Compound	System	Method	Remark	Forward activation barrier from the adsorbed reactant [eV]	Apparent activation barrier, referenced to the gas-phase reactant [eV]
the reaction Ni(dmap)2* → Ni(CH3N(CH3)CH2C(CH3)O)(dmap)* + H* on Al/Ni-terminated NiAl(110) precovered with 12.2 Al per nm²	1.64 nm² cell, dmap: 1-dimethylamino-2-propoxide	r2SCAN+rVV10//rev-vdW-DF2	the same calculation in rev-vdW-DF2 missed its lab check on clean surfaces' barriers; only an estimate, as no saddle converged; further bonds break past the saddle	1.60	-1.19